Simulation summary

| Compound | Space group | System | Theory | Remark | Result |
|---|---|---|---|---|---|
| amorphous TiO₂ with 4.1 OH/nm² | - | reaction O-H* + TiCl4 → O-TiCl3* + HCl at a full inhibitor layer of bis(dimethylamino)dimethylsilane (bound by SiMe2(NMe2)2 + H* → SiC4H12N* + C2H7N; 2.0 per nm²), less one molecule per cell,, 1.46 nm² supercell, gas pressure 10 Pa | transition-state theory on HSE06-D3(BJ)//r2SCAN+rVV10 | not checked against measurements; one patch of a glass that a learned potential made; with estimated vibrations | log10 of the site-normalised net rate (s⁻¹) at 150 °C, parallel reactions not considered 4.3; log10 of the site-normalised net rate (s⁻¹) at 250 °C, parallel reactions not considered 4.2; log10 of the site-normalised net rate (s⁻¹) at 350 °C, parallel reactions not considered 4.2 |
| O at the coincidence boundary between Mo (110) and TiN (001) | - | one solute atom per 0.84 nm², with TiN strained -1.9% and -4.1% to fit a 12:10 surface-cell match at 26.2° rotation | PBEsol | the same calculation in r2SCAN missed its lab check; an idealized interface, with no sites tried inside the TiN; the fracture surfaces are metastable | ΔW_sep per solute atom (Rice-Wang), solute on the Mo fracture surface, negative for embrittlement -1.72 eV |
| ZnSe | - | Ge-on-Se substitution (Ge_Se) | HSE06 | - | closest germanium–zinc distance, charge state +2 2.44 Å; off-center displacement of Ge (charge state +2) 1.60 Å; closest germanium–zinc distance, charge state +1 2.42 Å; off-center displacement of Ge (charge state +1) 0.46 Å; closest germanium–zinc distance, charge state 0 2.40 Å; off-center displacement of Ge (charge state 0) 0.09 Å |
| Ru(0001), with a quarter layer of O in hcp hollows (2×2) | - | surface O atom (bonded to 3 Ru, and to Al of the adsorbate; 0.1 Å above the adsorbate-free surface's top heavy atom) beside intact adsorbed AlCl3, coverage 0.99 per nm² | r2SCAN on r2SCAN+rVV10 geometries | - | Bader charge on O in the ground state -1.22 e; q_Bader(O) with the core hole (hole charge included) -0.83 e |
| bare Mo(110) | - | reaction MoO2Cl2 → MoO2Cl* + Cl* at a full inhibitor layer of methanesulfonic acid (bound by MeSO3H → CH3SO3* + ½ H2; 5.9 per nm²), less one molecule per cell,, 1.54 nm² cell | rev-vdW-DF2//r2SCAN+rVV10 | not checked against measurements; the inhibitors move aside, over an unknown barrier; the reference layer relaxed to a lower form | reaction energy from the separated reactants to the adsorbed products -0.49 eV |
| perovskite polymorph of NaTaO₃ | - | (001) thin film at a biaxial misfit strain of -1%, Pnma symmetry, a ≤ b in pseudocubic notation, single-domain state at 0 K, mechanically clamped | r2SCAN+rVV10 with PBEsol's Born charges and ε∞ | this method missed its lab check; the soft mode is very sensitive to the pseudopotentials | avg. static dielectric constant κ 119; static relative permittivity along the film normal 185; static relative permittivity along the a axis 86.7; static dielectric tensor component εbb 86.7; static k value in the c direction 185 |
| H-covered Si(001)-2×1, with one C atom just under the site | - | reaction H* + H* → H2(g) (recombinative desorption) at the two atoms of one dimer (Si-H and Si-H), 2.36 nm² cell | transition-state theory on r2SCAN+rVV10 | this method missed its lab check on barriers | log10(k/s⁻¹) at 400 °C -6.0; log10(k/s⁻¹) at 600 °C -1.5; log10(k/s⁻¹) at 800 °C 1.3; log10(k/s⁻¹) at 1000 °C 3.2 |
| Al2O3 on Al0.25Ga0.75N(0001) | - | Al atom (bonded to 2 O at 1.78 to 1.87 Å and 2 N at 1.79 to 1.85 Å; 1.7 Å from the defect's centre; 0.7 Å into the amorphous Al2O3 from the interface at the N face (000-1) of Al0.25Ga0.75N) at an O vacancy (charge 0; 1.1 Å into the amorphous Al2O3 from the interface at the N face (000-1) of Al0.25Ga0.75N) in a stack | r2SCAN ΔSCF on HSE06 geometries | atoms' shifts narrowly missed their lab check; one small model of the interface; the glass has partly ordered; atoms move off their sites; the frozen core made Al's shifts 12% off in test molecules | ΔEB(Al 2p) relative to the same atom in the defect-free system -0.89 eV |
| clean NiAl(110) slab | - | N atom (bonded to 2 Ni and 3 Al of the surface) of reacted NF3 (split into N (on Al and Ni) and 3 × F (on Al)), at a coverage of 1.08/nm² | RPBE ΔSCF on r2SCAN+rVV10 geometries | not checked against measurements; other products may be lower | nitrogen 1s core-electron binding energy shift (ΔCEBE) from N bonded to 3 F in gaseous NF₃, after addition of the work function of the surface without adsorbate -12.67 eV |
| gas-phase ion-pair formation e⁻ + AlMe3(NH3) → AlMe3⁻ + NH3⁺ + e⁻ | - | - | ωB97M-V//ωB97X-D3(BJ) | not checked against measurements | thermodynamic threshold (T = 0 K) 11.28 eV |
| Nb₂N | P3̄1m | Ag-on-Nb substitution (Ag_Nb), rich limits from the elemental reference phases or the onset of spontaneous vacancy formation, neglecting secondary compound phases | RPBE on r2SCAN geometries | not checked against measurements | heat of solution of bulk silver at the Nb-rich limit 3.18 eV; heat of solution of bulk silver at the N-rich limit 1.96 eV |
| La on Hf's site in a stack of amorphous HfO2 between Ti3AlC(001) electrodes | - | 9.3 Å from the electrode's outer plane at interface 1, in the amorphous HfO2, at a site bonded to 7 O, 7.2×10¹³ per cm² | r²SCAN | one site in one model | Bader electron transfer from the defect to the electrode -0.07; charge state of the La atom by Bader charge partitioning 2.12 e; shortest bond distance from the La atom, to a neighboring O 2.26 Å |
| AlN(0001) with 0.75 ML NH₂ + 0.25 ML NH₃ on the surface Al atoms | - | reaction N-H* + MoO2Br2 → N-MoOBr2(OH)*, 1.00 nm² supercell, gas pressure 10 Pa | transition-state theory on HSE06-D3(BJ)//r2SCAN+rVV10 | r2SCAN+rVV10 missed its lab check on sticking probabilities; a lower path may exist; a proton moves first, over the path's highest saddle; includes a surface proton's move; other bonds change too; the polar slab has an unscreened field; the product can fall back, so it assumes a further step that takes 1 s; with estimated vibrations | log10 of the site-normalised net rate (s⁻¹) at 150 °C, parallel reactions not considered 1.1; log10 of the site-normalised net rate (s⁻¹) at 250 °C, parallel reactions not considered -1.9; log10 of the site-normalised net rate (s⁻¹) at 350 °C, parallel reactions not considered -3.9; log10 of the site-normalised net rate (s⁻¹) at 450 °C, parallel reactions not considered -5.3 |
| RhSi | Pnma | free-standing 0.47 nm diameter [001] nanowire, 8-atom Rh₄Si₄ repeat unit | PBEsol on rescaled r2SCAN geometries | this method missed its lab check on elements' work functions; partly reconstructed from the ideal cut; counted from a Fermi level inside its gap | WF 4.32 eV |
| amorphous In-Ga-Zn oxide (In:Ga:Zn = 5:1:6) | - | Zn atom (bonded to 5 O at 1.94 to 2.47 Å), defect-free, quenched sample 3 | HSE06 on r2SCAN geometries | such values missed their lab check; a learned potential made the glass | QCC C_Q for Zn-67 18.8 MHz |
| CH₃NCH₂CHN(CH₂)CH₃ on Ni/Si-terminated NiSi(111) | - | - | RPBE//rev-vdW-DF2 | the same calculation in rev-vdW-DF2 missed its lab check | energy of formation from CH₄(g), NH₃(g) and H₂(g) 6.28 eV |